Within PBEsol ΔSCF on r2SCAN+rVV10 geometries, an N atom (in a molecule with no bond to the surface; bonded to 2 C and Hf; one of 4 alike) of intact adsorbed Hf(NEtMe)4 on SiO2 (amorphous, Si-CH3 coverage 4.1 nm⁻²) (θ = 0.69 nm⁻²) (remark: not checked against measurements; one small patch, and a learned potential made the glass) is found to have a N 1s BE shift with respect to N attached to 2 C and one Hf in gas-phase tetrakis(ethylmethylamino)hafnium of -0.66 eV.